Calculated properties

Q: What does optB88-vdW give for Ni6Pd2Sn3Sb [Pmm2] (+1% uniaxial strain along [001])?
A: The density of states within about 0.4 eV of the Fermi level is 0.662 states/eV per atom.

Task: estimate the r2SCAN+D3(BJ) result for SnMoS3Se [C2/m].
Answer: volume 21 Å³ per atom

Q: What does r2SCAN0 give for MgGa2SnN4 [Pmm2]?
A: The calculated smallest direct gap is 3.011 eV.

Task: estimate the r2SCAN meta-GGA result for CuPN2 [I-42d] (+2.4% biaxial strain in the (001) plane).
Answer: onset of strong absorption (10 per μm) 3.475 eV, reflectance at 589 nm 18.94 %, refractive index at 589 nm 2.541, extinction coefficient at 589 nm 0.000, refractive index at 193 nm 2.198 and extinction coefficient at 193 nm 0.831